Simulation summary

Within LDA, BiGaBa in P3m1 is found to have a computed lowest direct band-gap energy E_dir of 0.566 eV. Within HSE06, Ti3TaIn2 in P-3m1 is found to have an electronic DOS in a window of about ±0.2 eV centered on the Fermi energy of 0.550 states/eV per atom, a G_VRH of 57.13 GPa, an E_VRH of 149.7 GPa, an elastic modulus C11 of 213.1 GPa, an elastic modulus C12 of 118.2 GPa and an elastic modulus C13 of 70.50 GPa.